## RbCN [Pmmn]
r²SCAN results
enthalpy of formation: -0.41 eV atom⁻¹
expt.: RbCN (Fm-3m): formation enthalpy = -117 kJ/mol, or -0.404 eV/atom (298.15 K)